Computed values

According to PBEsol ΔSCF on r2SCAN+rVV10 geometries, a Zn atom (bonded to 2 O of the surface) of the adsorbed product of the step O-H* + O-ZnEt* → (O)2Zn* + C2H6 (earlier: ZnEt2 binds at O-H and loses Et as C2H6) on hydroxylated monoclinic HfO2 (-111) facet with 2.3 terminal OH and 2.3 μ-OH groups per nm² (coverage = 0.76/nm2) (remark: its lab check passed, but had no case like this; its calibration, in a metal, may not carry over; the product may have lower forms) has a BE(Zn 2p3/2) relative to E_vac of the surface prior to adsorption (single-line experimental calibration) of 1027.85 eV.
At the RPBE//rev-vdW-DF2 level, the TiSi2(111) surface reaction SiHCl3* → SiHCl2* + Cl* (C54 structure, Si-terminated slab, 5.9 at./nm² of preadsorbed I) (simulation cell of 1.36 nm² in the surface plane) (remark: the layer has a lower arrangement that the search missed; the surface itself rearranges; only an estimate, as no saddle converged) shows an E_a,app (from the gas-phase reactant) of 3.08 eV.
At the binary-encounter-Bethe (BEB) theory on G0W0 levels//ωB97X-D3(BJ) level, gaseous Ru(C6H6)(cod) (name: (benzene)(1,5-cyclooctadiene)ruthenium) (remark: not checked against measurements) shows a total electron-impact ionization cross section at the peak of 46.1 Å² and an energy of the electron-impact ionisation cross-section maximum of 69 eV.
At the r2SCAN+rVV10 level, tetragonal P42/nmc ZrO2 with Ge and Ti substituting 6.25% and 6.25% of the cations, respectively (fully relaxed Zr28Ge2Ti2O64 supercell, one special quasi-random structure) (remark: not checked against measurements) shows a min(a_pc, b_pc, c_pc) of 5.046 Å, an intermediate pseudo-cubic cell parameter of 5.058 Å and a longest cell edge in the pseudocubic setting of 5.230 Å.